Calculated properties

LDA gives wurtzite boron phosphide (space group P6₃mc) (remark: doubtful: it includes the strain energy of another functional's geometry) an energy relative to zinc blende of 9.84 meV per atom.